We ran GGA-PBEsol on Li_Ni in L12 trinickel silicide (1 in 24) and found that its substitution energy is 0.4 eV. We ran r²SCAN+rVV10 on a (101) slab of CoIrGe4 (P4/mmm) (10.0 Å film) and found that its electronic density of states near the Fermi level (within about 0.2 eV) is 0.620 states/eV per atom. We ran LDA on Te substituting for As (site 3 of 4) in In6GaAs7 (P1) (1 in 14) (remark: doubtful: it includes the strain energy of another functional's geometry) and found that its substitution energy is 0.4 eV. When a sheet of Mo4ReS9Te (Cm) (1 layer) is calculated with r²SCAN+D3(BJ), the formation energy from the elements is -0.8 eV per atom. When a neutral Ir-on-Ni antisite (next to 1 Ir and 11 Ni) in IrNi8 (I4/mmm) (27-atom cell, Ni-rich) is calculated with r²SCAN, the energy of formation is 0.0 eV. We ran MACE-MPA-0 (machine-learned potential) on In2Cs2As2O (C2/m) and found that its formation energy from the elements is -0.8 eV per atom. When BiSb5Se9 (P31m) is calculated with BLYP+D3 (remark: doubtful: it includes the strain energy of another functional's geometry), the enthalpy of mixing ΔH_mix from the P-3m1 end members Bi2Se3 and Sb2Se3 is 0.290 meV/atom. When C_i[0] in GaNi2Mg3 (Fd-3m) (24-atom cell, from the pure elements) is calculated with SCAN (remark: doubtful: it includes the strain energy of another functional's geometry), the energy of formation is 2.2 eV. We ran GGA-PBEsol on Al3Pd (Pnma) and found that its electronic density of states near the Fermi level (within about 0.4 eV) is 0.286 states/eV per atom. We ran LDA on Cd_Zn in ZnAgSc4 (P4/mmm) (1 in 4) and found that its electronic density of states near the Fermi level (within about 0.4 eV) is 1.428 states/eV per atom. When Li substituting for Ga (9-fold site) in LaPt6Ga4 (P-6m2) (1 in 12) is calculated with r²SCAN, the electronic density of states near the Fermi level (within about 0.4 eV) is 0.380 states/eV per atom. We ran GGA-PBEsol on Te_S[0] (site 1 of 2) in a sheet of In4S2Se3Te (20-atom cell) (remark: doubtful) and found that its IP is 5.6 eV.